DFT results

Q: What does HISS + transition-state theory with r2SCAN prefactors give for interstitial H in amorphous In-Ga-Zn oxide (In:Ga:Zn = 1:3:6) (154-atom sample no. 2) (remark: a learned potential made the glass; the activation energy is too high, to judge by measurements)?
A: The log10 D (cm²/s) at 100 °C, E$_F$ at the CBM, with trapping in charge state -1 is -17.9 and the log10 D (cm²/s) at 200 °C, E$_F$ at the CBM, with trapping in charge state -1 is -14.2.

Task: estimate the HSE06 (relaxed in HSE06) + transition-state theory with r2SCAN prefactors result for missing oxygen atom in amorphous In-Ga-Zn oxide with In, Ga and Zn in the atomic ratio 2:1:1 (model 4 (171 atoms/cell)) (remark: a learned potential made the glass; not checked against measurements; the highest saddle's energy is only estimated; corrected for the glass's own relaxation).
Answer: log10 D (cm²/s) at 100 °C, E$_F$ at the CBM, with trapping in charge state 0 -16.7, log10 D (cm²/s) at 200 °C, E$_F$ at the CBM, with trapping in charge state 0 -13.5, log10 D (cm²/s) at 300 °C, E$_F$ at the CBM, with trapping in charge state 0 -11.5 and log10 D (cm²/s) at 400 °C, E$_F$ at the CBM, with trapping in charge state 0 -10.1

Q: What does HISS + transition-state theory with r2SCAN prefactors give for interstitial H in amorphous In-Ga-Zn oxide (In:Ga:Zn = 4:1:1) (174-atom sample no. 3) (remark: a learned potential made the glass; the activation energy is too high, to judge by measurements)?
A: The log₁₀(D / cm² s⁻¹) in charge state +1 at 100 °C is -18.8, the log₁₀(D / cm² s⁻¹) in charge state +1 at 200 °C is -15.3, the log₁₀(D / cm² s⁻¹) in charge state +1 at 300 °C is -13.0 and the log₁₀(D / cm² s⁻¹) in charge state +1 at 400 °C is -11.4.

Task: estimate the r2SCAN + transition-state theory result for hydrogen interstitial in low-density a-InGaZnO$_4$ with a density of 5.53 g cm⁻³ (model 7 (168 atoms/cell)) (remark: a learned potential made the glass; the activation energy is too high, to judge by measurements).
Answer: log₁₀(D / cm² s⁻¹) in charge state +1 at 100 °C -15.4, log₁₀(D / cm² s⁻¹) in charge state +1 at 200 °C -12.4, log₁₀(D / cm² s⁻¹) in charge state +1 at 300 °C -10.5 and log₁₀(D / cm² s⁻¹) in charge state +1 at 400 °C -9.1